DFT results

Crystal  Symmetry  Case  Method  Remark  Result
bilayer CaBr2 with CdI2-type layers stacked antiparallel in AbC AcB order  -  site letters run upward through the stack, cations lowercase and anions uppercase  rev-vdW-DF2  not checked against measurements  absolute VBM position (referenced to the vacuum above) -7.586 eV; conduction-band minimum (CBM) measured from the upper-surface vacuum level -2.909 eV
anatase TiO2  I41/amd  Co on Ti's site, charge -2, spin 3/2, about C2 symmetry, nucleus: O with 2 Ti at 1.83 to 1.92 Å and 1 Co at 2.02 Å, 2.02 Å from the atom with the most spin, mean of 2 alike  r2SCAN on HSE06 geometries  in a test radical the isotropic part was over 25% off the all-electron value  ¹⁷O isotropic hyperfine coupling constant -15.5 MHz; anisotropic ¹⁷O hyperfine coupling constant b (A∥ = a + 2b) -1.78 MHz
hydroxyl-terminated α-Al2O3(0001) (15.3 μ-OH/nm²)  -  band of the bend of OH bonded to Mo (one mode per cell) at the reacting site after the step O-MoCl4* + H2O → O-MoCl3(OH)* + HCl (earlier: MoCl5 binds at O-H and loses Cl as HCl), cell area 1.4 nm²  r2SCAN+rVV10  such values missed their lab check in r2SCAN+rVV10; the product may have lower forms  harmonic normal-mode frequency 906 cm^-1; harmonic band position after H → D exchange 681 cm^-1
monoclinic HfO2  P21/c  Rh on Hf's site, charge +2, spin 3/2, about C1 symmetry, nucleus: Hf with 7 O at 2.02 to 2.27 Å, 3.88 Å from the atom with the most spin  HSE06  hardly checked against measurements for such a metal; a lower, rearranged state exists; the isotropic part lacks core polarization  isotropic component of the ¹⁷⁷Hf hyperfine tensor -5.73 MHz; dipolar ¹⁷⁷Hf hyperfine coupling constant T (A∥ = a_iso + 2T) -0.19 MHz